N3 Ta1 W2 (R32)
functional: DFT (PBEsol)
ΔHf: -0.66 eV/atom

Ti₃InC₂ MAX phase
functional: PET-MAD-S 1.6 (machine-learned potential)
ΔHf: -0.93 eV/atom

C1 N1 Ru1 W1 (Pmn2₁)
functional: LAK
remark: doubtful: it includes the strain energy of another functional's geometry
ΔHf: 0.11 eV/atom

Cu5 W1 (P6̄2m)
functional: r2SCAN meta-GGA
ΔHf: 0.28 eV/atom

Pb1 Se5 Sn4 (R3̄m)
functional: DFT (PBEsol)
ΔHf: -0.47 eV/atom

Ga4BAs5 (I-4m2)
functional: AM05
remark: doubtful: it includes the strain energy of another functional's geometry
ΔHf: -0.16 eV/atom

SbOCl2Br (C2/m)
functional: rVV10
ΔHf: -0.86 eV/atom

molybdenum tribromide (R3̄c)
functional: DFT (PBEsol)
remark: not the ground state; doubtful: two programs disagree under PBEsol
ΔHf: -0.54 eV/atom
experiment: MoBr3 (phase not stated): formation enthalpy = -284 kJ/mol (298 K)

TaZrCN (Pmm2)
functional: PET-OMat-S (machine-learned potential)
ΔHf: -1.11 eV/atom

Cu2 Mg1 Zn1 (P4/mmm)
functional: HSE06 hybrid DFT
remark: doubtful: it includes the strain energy of another functional's geometry
ΔHf: -0.08 eV/atom

S1 Sc2 Se1 (P6₃/mmc)
functional: r2SCAN meta-GGA
ΔHf: -2.05 eV/atom

Hf1 O8 Pb1 Si2 (I4̄m2)
functional: DFT (PBEsol)
ΔHf: -2.51 eV/atom

gallium(III) telluride (C2/m)
functional: PET-OMAD-S+D3(BJ) (machine-learned potential)
ΔHf: -0.17 eV/atom
experiment: Ga2Te3 (α, F-43m): formation enthalpy = -239 kJ/mol

Si3 Sn2 (R3m)
functional: PET-OMat-S (machine-learned potential)
ΔHf: 0.15 eV/atom

Ba3 O7 Ti2 (I4/mmm)
functional: r2SCAN meta-GGA
ΔHf: -3.38 eV/atom

Co1 Cu4 Nb1 (F4̄3m)
functional: rSCAN
remark: doubtful: it includes the strain energy of another functional's geometry
ΔHf: 0.14 eV/atom

Ag1 I4 Li2 Na1 (I4̄2m)
functional: DFT-LDA
ΔHf: -1.21 eV/atom

Cu3 Ge1 In2 (P6/mmm)
functional: OFR2
ΔHf: 0.05 eV/atom

As1 Cs1 K1 Li4 P1 (Pmm2)
functional: r2SCAN meta-GGA
ΔHf: -0.68 eV/atom

Sn2GeSi7 (R3m)
functional: AM05
remark: doubtful: it includes the strain energy of another functional's geometry
ΔHf: 0.12 eV/atom

In2Sb2TeS3Se2 (Pm)
functional: r²SCAN+D3(BJ)
ΔHf: -0.35 eV/atom

Co2 Ni2 Pt1 (C2/m)
functional: HSE06 hybrid DFT
ΔHf: -0.26 eV/atom

Al6N5P (P31m)
functional: PET-MAD-S 1.6+D3(BJ) (machine-learned potential)
ΔHf: -1.38 eV/atom

Cl3 Ga1 I2 Na4 (Cm)
functional: PET-MAD-S 1.6 (machine-learned potential)
ΔHf: -1.60 eV/atom